According to ωB97M-V//r²SCAN+rVV10, the reaction SiH4(g) + H* → SiH3* + H2(g) (exchange with a surface group; the molecule's Si atom gives one of its own H atoms to the leaving group, and takes the surface's) at a surface Si atom on H-covered Si(110) (1.25 nm² cell) (remark: not checked against measurements) has an adsorption energy prior to reaction, negative for binding of -0.17 eV, a reaction energy after desorption of the gaseous product, relative to the separated reactants of -0.01 eV, an E_rxn with the gaseous product still adsorbed, relative to the separated reactants of -0.03 eV and an E_des of the gaseous product of 0.02 eV. At the HSE06-D3(BJ)//r²SCAN+rVV10 level, the etch step (*O)3SiF + HBr(g) → (*O)2SiBrF + *OH (HBr breaking the Si-O back bond) on α-cristobalite SiO2(101) slab terminated by 4.9 single Si–OH groups per nm² of surface (1.63 nm² cell) (remark: not checked against measurements) shows a pre-reaction adsorption energy (negative = favorable) of -0.36 eV, a reaction energy from separated reactants to product of 0.83 eV and a reaction energy from separated reactants to product at the most favorable site found of 0.13 eV.